| Compound | Symmetry | Theory | Result |
|---|---|---|---|
| SrNi$_{2}$(AsO$_{4}$)$_{2}$ | R-3, #148 | r²SCAN+U and HSE06 | electronic permittivity 3.39; ionic permittivity 11.6; refractive index 1.84; birefringence 0.051; reflectance below the gap 0.088; electronic polarisability 16.6 Å³ per formula unit |
| orthorhombic RuB$_{2}$ | - | HSE06 with spin–orbit coupling | undoped Seebeck coefficient (300 K) 1 μV/K; undoped Seebeck coefficient (600 K) 2 μV/K; undoped Seebeck coefficient (900 K) 2 μV/K |
| MnFeF$_{5}$ | C2/c, #15 | r²SCAN+U and HSE06 | electronic permittivity 2.57; ionic permittivity 9.21; refractive index 1.60; birefringence 0.132; reflectance below the gap 0.053; electronic polarisability 7.54 Å³ per formula unit |
| YBr$_{3}$ | R-3, #148 | r²SCAN+rVV10 | calculated band gap 4.23 eV |